Computed values

w-indium nitride, Nb on the In site, substituted fraction x = 1/18
functional: DFT (PBEsol)
substitution energy: -1.46 eV

ZrSe5 (Cmcm, #63)
functional: DFT-LDA
remark: doubtful: it includes the strain energy of another functional's geometry
formation energy: -0.70 eV per atom

IrBa (P6_3/mmc, #194)
functional: r2SCAN+SOC
remark: doubtful: it includes the strain energy of another functional's geometry
formation energy: -0.29 eV per atom

BaZnO2 (barium zincate) (Pna2_1, #33), (100) facet, 9.5 Å thick layer
functional: DFT (PBEsol)
ionization energy: 2.72 eV

GaTaOCl4 (C2, #5), nanosheet, thickness 1 layer
functional: DFT (PBEsol)
electron affinity: 5.15 eV

Mg2SiO4 (magnesium orthosilicate) (Cmc2_1, #36), H on the O site (site 1 of 4), substituted fraction x = 1/24
functional: DFT (PBEsol)
substitution energy: 6.92 eV

SbSe2 (C2/m, #12), nanosheet, 2-layer-thick film
functional: rVV10
calculated band gap: 0.73 eV

Ag2CuSnSe4 (I-42m), (100) surface, 8.5 Å film
functional: DFT-LDA
remark: doubtful: it includes the strain energy of another functional's geometry
surface energy: 0.69 J/m²

CsSrCl3 (P4/mbm)
functional: PBEsol+D3(BJ)
volume: 32.6 Å³ per atom

Sn4As3S (Cmmm, #65), neutral As-site vacancy (site 1 of 2), 32-atom supercell, referenced to the pure elements
functional: DFT-LDA
remark: doubtful: it includes the strain energy of another functional's geometry
formation energy: 1.00 eV

TiHf6N7 (R-3, #148), neutral H at an interstitial site, 28-atom simulation cell
functional: DFT (PBEsol)
density of states within about 0.4 eV of the Fermi level: 0.323 states/eV per atom

CuFe2Hf3 (P4/mmm, #123), (110) facet, 4.4 Å thick layer
functional: r2SCAN+rVV10
remark: doubtful
density of states within about 0.2 eV of the Fermi level: 0.781 states/eV per atom